a coherent, periodic (001) multilayer of perovskite-phase SrTiO3 and CaZrO3 (1 and 1 cation planes in turn, stress-free, space group Pc, pseudocubic axes a ≤ b) was studied in PBEsol (remark: not checked against measurements), where its unit-cell edge length a equals 3.964 Å, its cell parameter along the b axis equals 3.964 Å, its c equals 3.946 Å, its V/f.u. equals 62.00 Å3, its average inter-octahedral bond angle at the shared anions equals 154.6 degrees and its maximum deviation from 90° of the angles between lattice vectors equals 0.7 degrees.
Within ωB97M-V//ωB97X-D3(BJ), the gas-phase fragmentation of Zr(NH2) into atomic zirconium and NH2 (remark: not checked against measurements; a ground state's spin is unsure; an atom's spin-orbit lowering may be too small) is found to have a ΔE_diss(0 K) of 3.96 eV.
An ordered monolayer of the amine C4H11N (R-NH2 → RNH2*, R = butyl) on adsorbate-free monoclinic HfO2(001) surface (3.79 molecules per nm², 1 per cell) was studied in rev-vdW-DF2 (remark: not checked against measurements), where its energy of reaction per attached molecule starting from the unfunctionalised substrate and the gas (negative if downhill) equals -1.82 eV and its ΔE_rxn per unit area (vs uncoated surface + gas, negative if exothermic) equals -6.9 eV/nm².
Within HSE06, Cl at an interstitial site in low-density amorphous InGaZnO4, ρ = 5.53 g cm⁻³ (at a site where it rests at charge -1 as a chloride ion, with Cl bonded to Zn at 2.27 Å, Zn at 2.49 Å, Fermi level at the conduction band minimum, against ½Cl2) (remark: a learned potential made the glass; not checked against measurements; one site in one model) is found to have a charged-state formation energy (q = -1) of -1.44 eV.
Sc on In's site in bixbyite In2O3 (space group Ia-3) (charge +1, spin 1/2, on the In site with 6 O at a mean 2.19 Å, about C1 symmetry, nucleus: In with 6 O at 2.12 to 2.21 Å, 2.21 Å from the atom with the most spin) was studied in PBEsol on HSE06 geometries (remark: the isotropic part lacks core polarization), where its Fermi contact hyperfine parameter a of ¹¹⁵In equals -88.7 MHz and its ¹¹⁵In anisotropic HF coupling A_aniso (A∥ = A_iso + 2A_aniso) equals -1.80 MHz.
Within RPBE on rescaled r²SCAN geometries, a free-standing 3.11 nm thick (111) film of Ir (space group Fm-3m) (14 atomic layers, with 7.8 H atoms/nm² adsorbed in an ordered layer on the top face, 300 K, current along [10-1]) (remark: not checked against measurements) is found to have a ballistic conductance per unit width G/W of 59.9 G₀/nm, a ballistic conductance per unit cross-sectional area of 1.48 ×10¹⁵ S/m², a ballistic G/A as a fraction of the bulk value of 0.741, a bulk-normalized conductivity (CRTA, same τ as bulk) of 0.555 and a fraction of the adsorbate-free film's ballistic conductance along the same lattice direction of 0.858.
4H-SiC (P63mc) with Sb on 2.08% of the C sites (1.0×10²¹ cm⁻³) (periodic array of neutral dopants, site beside 4 Si (hexagonal), at the undoped r2SCAN lattice, site symmetry 3m, no spin-orbit coupling) was studied in HSE06 on r²SCAN geometries (remark: this method missed its lab check; another form is close in energy, and other methods may prefer it), where its computed carrier-induced bandgap shift at matched electron density (undoped host, uniform neutralising background) equals -0.034 eV, its electron effective mass from the plasma frequency (undoped host in jellium, same n) equals 0.416 m_e and its unscreened free-carrier plasma energy of the undoped crystal with as many electrons and a uniform neutralising background equals 1.83 eV.
polar orthorhombic (Pca21) Hf0.5Zr0.5O2 with Be on 3.12% of the cation sites and compensating vacancies on 1.56% of the O sites ((001) film at +2% biaxial strain, one quasi-random Zr16Hf15BeO63 cell) was studied in r²SCAN+rVV10 (remark: not checked against measurements), where its computed E_gap (counting any defect levels) equals 4.2 eV.